DFT results

orthorhombic perovskite lanthanum gallate / DFT (PBEsol) / largest single-atom displacement induced by the self-trapped electron: 0.000 Å